First-principles data

We ran hybrid DFT (HSE06) on a neutral scandium-on-barium antisite defect (Sc<sub>Ba</sub>) in Ba<sub>2</sub>ScPbO<sub>6</sub> (space group #225) (30-atom supercell) and found that its mean density of states in a window of roughly ±0.4 eV centred on E<sub>F</sub> is 0.546 states/eV per atom. When Mg<sub>8</sub>N<sub>4</sub>HF<sub>3</sub> (space group #166) is calculated with optB88-vdW, the conduction-band effective mass is 0.58 m_0. As measured, AgCd2GaS4 (Pmn21) has an optical gap of 2.15 eV (orthorhombic, 300 K). We ran hybrid DFT (HSE06) on AgCd2GaS4 (space group Pmn21) and found that its theoretical largest E<sub>g</sub> near the Fermi energy is 2.217 eV and its theoretical E<sub>LUMO</sub> − E<sub>HOMO</sub> is 2.217 eV. When AuAg<sub>8</sub> (space group #139) is calculated with r2SCAN+SOC, the mean density of states in a window of roughly ±0.2 eV centred on E<sub>F</sub> is 0.249 states/eV per atom. We ran DFT (r2SCAN) on the (101) face of Sr<sub>2</sub>BiF<sub>2</sub> (space group #139) (film thickness 7.8 Å) and found that its theoretical bandgap is 0.00 eV. When a sodium dopant on a calcium site (Na<sub>Ca</sub>) in CaRh<sub>2</sub>Ge<sub>2</sub> (space group #139) (site fraction 1/5) is calculated with hybrid DFT (HSE06), the mean density of states in a window of roughly ±0.4 eV centred on E<sub>F</sub> is 0.243 states/eV per atom. When an indium dopant on a zinc site (In<sub>Zn</sub>) (site 3 of 4) in ordered ZnS<sub>0.875</sub>Se<sub>0.125</sub> (space group #115) (6.25% In doping) is calculated with DFT (LDA) (remark: doubtful: the moment doesn't fit the electron count, so bands are partly filled on this k-mesh), the cell spin magnetic moment is 0.732 μ_B and the largest local spin magnetic moment μ<sub>spin</sub> is 0.304 μ_B. We ran hybrid DFT (HSE06) on the (110) face of HfIrCuAl (space group #216) (film thickness 11.0 Å) and found that its mean density of states in a window of roughly ±0.2 eV centred on E<sub>F</sub> is 0.384 states/eV per atom. We ran DFT (r2SCAN) on MoFeRh<sub>14</sub> (space group #123) (remark: doubtful) and found that its lattice constant a is 5.392 angstrom and its c-axis lattice parameter is 7.572 angstrom. We ran DFT-PBEsol on the (100) face of CsLiCdTe<sub>2</sub> (space group #119) (film thickness 11.5 Å) and found that its theoretical bandgap is 1.41 eV. When ordered Cd<sub>0.8</sub>Zn<sub>0.2</sub>S (space group #82) is calculated with hybrid DFT (HSE06), the theoretical bandgap is 2.28 eV. Measurements on bulk PbO2 (β, P42/mnm) find an optical gap of 1.7 eV. When the (001) face of pyrite-type PbO<sub>2</sub> (film thickness 10.8 Å) is calculated with PBEsol+D3(BJ) (remark: doubtful: the gap is so narrow that the bands may be crossed or inverted), the theoretical bandgap is 0.04 eV.